compound & case & theory & remark & initial-state C 1s binding energy shift due to the defect, for a single atom 3.8 Å from the defect centre [eV] & initial-state N 1s binding energy shift due to the defect, for a single atom 3.8 Å from the defect centre [eV] \\
\hline
nitrided SiO2 on 4H-SiC(11-20) & Si dangling bond (backed by two C and one N) (charge -1; 0.4 Å into the 4H-SiC from the interface; nearest its centre are Si at 0.0 Å, N at 1.9 Å and C at 2.0 Å) in a stack & PBEsol on HSE06 geometries & atoms' shifts narrowly missed their lab check; one small model of the interface & -0.44 & -0.44 \\